DFT results

DFT-r2SCAN gives Ge substituting for Si in Mg2Pd3Si [R-3m] (1 in 4) a ΔE$_{sub}$ of 0.36 eV.

DFT-HSE06 gives a cobalt-on-zinc substitution in copper zinc tin sulfide (Cu$_2$ZnSnS$_4$) [I-4] (1 in every 4 substituted) (remark: doubtful: it includes the strain energy of another functional's geometry) a ΔE$_{sub}$ of -0.02 eV.

DFT-PBEsol predicts that an yttrium-on-strontium substitution in intermetallic Sr$_3$Ni$_4$Cu$_4$ [I-42m] (1 in every 9 substituted) has a ΔE$_{sub}$ of -0.64 eV.

vdW-DF2 gives Al substituting for Zn in SrAu2ZnSn [I-4m2] (1 in 5) (remark: doubtful: it includes the strain energy of another functional's geometry) a ΔE$_{sub}$ of -0.18 eV.

DFT-HSE06 gives a tellurium-on-arsenic substitution (next to 1 Al and 3 Ga) in gallium aluminum arsenide (Ga$_5$Al$_3$As$_8$) [P-4m2] (1 in every 32 substituted) (remark: doubtful) a ΔE$_{sub}$ of 1.20 eV.

DFT-r2SCAN gives F substituting for O (site 5 of 5) in Li4TeO5 [P-1] (1 in 20) a ΔE$_{sub}$ of -0.18 eV.

DFT (LDA) predicts that a selenium-on-phosphorus substitution in cesium sodium copper phosphide (CsNaCuP) [P2$_1$/m] (1 in every 8 substituted) (remark: doubtful: it includes the strain energy of another functional's geometry) has a ΔE$_{sub}$ of -0.48 eV.

DFT-HSE06 predicts that a manganese-on-tungsten substitution in scheelite-type WBaO$_4$ (1 in every 4 substituted) (remark: doubtful: it includes the strain energy of another functional's geometry) has a ΔE$_{sub}$ of 5.81 eV.

r2SCAN+rVV10 predicts that I substituting for Te (next to 2 Hf and 1 Zr) in Hf3ZrS5Te3 [Pm] (1 in 6) (remark: doubtful: it includes the strain energy of another functional's geometry) has a ΔE$_{sub}$ of -0.33 eV.

DFT-PBEsol predicts that a lithium-on-silver substitution in intermetallic LaYAgZn [F-43m] (1 in every 8 substituted) has a ΔE$_{sub}$ of 0.58 eV.

PBEsol+D3(BJ) gives a tellurium-on-arsenic substitution in BaGe$_2$As$_2$ [P4$_2$mc] (1 in every 16 substituted) (remark: doubtful: it includes the strain energy of another functional's geometry) a ΔE$_{sub}$ of 0.05 eV.

r2SCAN+D3(BJ)-ATM predicts that a silicon-on-gallium substitution (site 2 of 2) in scandium indium gallium nitride (Sc$_3$In$_3$Ga$_2$N$_8$) [P2/m] (1 in every 4 substituted) (remark: doubtful) has a ΔE$_{sub}$ of 0.50 eV.